DFT results

According to r2SCAN on HSE06 geometries, a defect pair of a Cd-for-Ga substitution and a Ca-for-Ga substitution in GaN (charge -1, spin 1/2, about Cs symmetry, nucleus: Ga with 4 N at 1.90 to 1.96 Å, 3.55 Å from the atom with the most spin, mean of 2 alike) (remark: the isotropic part lacks core polarization; in a test radical the isotropic part was over 25% off the all-electron value) has an A_iso(⁶⁹Ga) of -14.0 MHz and a ⁶⁹Ga anisotropic hyperfine parameter b (A∥ = a + 2b) of 0.36 MHz.